Simulation summary

ZrGeSiN4 (No. 8) | mBJ | CBM effective mass 0.28 m0
B5N2P3 (Imm2) | GFN1-xTB (tight binding) | CBM effective mass 0.72 m0
Sr3SbCl3 (No. 221) | PBE+D3 | CBM effective mass 0.41 m0
MgZn3O4 (P-43m) | GGA-PBE | CBM effective mass 0.21 m0
α-SnS, +1% uniaxial strain along [001], other dimensions held | revPBE | CBM effective mass 0.20 m0; vs observed: unstrained SnS (Pnma): electron mass 0.45 m_e (density-of-states, approximate)
Ba4Y2ScSbSe10 (No. 8) | DFT-LDA | CBM effective mass 0.48 m0
TiSiC2 (No. 186) | PW91 | CBM effective mass 0.38 m0
YGa2N3 (No. 63) | r²SCAN | CBM effective mass 0.41 m0